First-principles data

Fe3Ir4 [I4/mmm], (103) surface / r²SCAN / work function 4.52 eV
tetragonal CaTi₂Rh₃ [P4/mmm], (001) slab / r²SCAN / work function 2.11 eV
orthorhombic TiPtSi [Pnma], (101) slab / r²SCAN / work function 4.14 eV
orthorhombic ScCrC₂ [Pmmn], (021) slab / r²SCAN / work function 3.35 eV
monoclinic Fe₈Co₂Ga [C2/m], (401̄) slab / r²SCAN / work function 3.98 eV
L12 PtCu₃, (111) slab / r²SCAN / work function 4.98 eV
hexagonal Sc₂RuAl₃ [P6₃/mmc], (112̄0) slab / r2SCAN+rVV10 / work function 4.00 eV
cubic cobalt metal (Co) [Im3̄m], (211) slab / r²SCAN / work function 4.38 eV [measured: Co (hcp, P63/mmc): work function 5 eV]
monoclinic Sc₆Se₂S [P2₁/c], (104̄) slab / r²SCAN / work function 3.31 eV
Au2Cd3 [P-3m1], (11-20) surface / r²SCAN / work function 4.30 eV
orthorhombic Sc₂Ge₃ [Immm], (121) slab / r²SCAN / work function 3.95 eV
rhombohedral LiFe₆Ge₄ [R3̄m], (022̄1) slab / r²SCAN / work function 4.50 eV